Calculated properties

compound & symmetry & system & functional & VBM depth below vacuum [eV] \\
\hline
GaInSb$_2$ & Pmc2$_1$ & (1 1 0) face, 11.6 Å film & MS0 & 4.58 \\
BeHgZnTe$_3$ & Imm2, orthorhombic & (010) surface, d$_{slab}$ = 6.4 Å & DFT (LDA) & 5.10 \\